Computed values

According to r2SCAN-L, CSi₅ (space group Imm2, No. 44) has a calculated energy band gap of 0.00 eV. At the DFT (PBEsol) level, LuTaS4 (space group C2/c) (remark: doubtful: the gap is so narrow that the bands may be inverted) shows an electron effective mass m* of 0.33 m₀. According to r2SCAN meta-GGA, As₂B₃Sb (space group Imm2, No. 44) (+2.4% biaxial strain in the (010) plane) has a lowest zone-center optical phonon frequency (negative if imaginary) of 145.4 cm-1, an average κ_L at 300 K of 225.8 W/m·K and an isotopically pure lattice thermal conductivity κ_pure at 300 K, averaged over x, y and z of 280.2 W/m·K. According to DFT (PBEsol), In4NSb3 (space group P3m1) has a lowest zone-center optical phonon frequency (negative if imaginary) of 23.11 cm-1. At the PET-MAD-S 1.6 (machine-learned potential) level, As₂Be₂KLi (space group P3̄m1, No. 164) shows a G_VRH of 37.62 GPa, a VRH Young's modulus of 89.84 GPa, an elastic stiffness c11 of 154.0 GPa, an elastic stiffness c12 of 32.04 GPa, an elastic stiffness c13 of 12.21 GPa and an elastic stiffness c33 of 64.46 GPa. According to DFT (PBEsol), In₂SSe₂ (space group Imm2, No. 44) (remark: doubtful) has a one-third of the trace of the high-frequency dielectric tensor of 7.832, an average κ_L at 300 K of 2.746 W/m·K, an isotopically pure lattice thermal conductivity κ_pure at 300 K, averaged over x, y and z of 2.783 W/m·K and a mean long-wavelength refractive index of 2.799. According to DFT (PBEsol), Ge₃O₈Si (space group P4̄, No. 81) (+2.4% biaxial strain in the (001) plane) has an E(ε) − E(0) of 2.057 meV per atom and an average in-plane normal stress (+ tensile, − compressive) of 0.879 GPa. At the PET-OMat-S (machine-learned potential) level, I₃Rb₂Tl (space group Immm, No. 71) (remark: without LO-TO splitting) shows a highest phonon wavenumber at q = 0 (without LO–TO splitting) of 77 cm-1.